DFT results

GW (G0W0 from HSE06) gives AuSiP (R3m, No. 160) a computed band gap of 1.56 eV.
HSE06 gives AsSe2 (C2, No. 5) a computed band gap of 1.96 eV.
r2SCAN predicts that ZrTe (P-6m2) has a computed band gap of 0.00 eV.
r2SCAN predicts that SrAg8Ga4 (I4/mmm, No. 139) has a computed band gap of 0.00 eV.
HSEsol gives Rb3AuSn4 (Pmmn, No. 59) a computed band gap of 0.85 eV.
r²SCAN+U+rVV10 predicts that α-MnMoO4 (C2/m) has a computed band gap of 2.55 eV.
r2SCAN predicts that Sc3CuSi3 (C2/m, No. 12) has a computed band gap of 0.00 eV.
HSE06 gives ThSi2-type YSi2 (I41/amd) a computed band gap of 0.00 eV. Experimentally, YSi2 (phase not stated) has a band gap of 0 eV (metallic, no gap).